Simulation summary

| Formula | Symmetry | Case | Functional | Result |
|---|---|---|---|---|
| calcium fluoride CaF₂ | Fm3̄m, No. 225 | +4.5% biaxial strain parallel to (001), zero out-of-plane strain | DFT (PBEsol) | mean nearest-neighbour distance 2.420 Å; minimum first-shell distance around Ca 2.420 Å; first-shell Ca bond distance (max.) 2.420 Å |
| Ba2CuO2Br | R-3m | on the lattice of Ba2CuO2Cl | DFT (PBEsol) | mean nearest-neighbour distance 2.288 Å; average distance from the Br site to its 6 nearest neighbors 3.333 Å |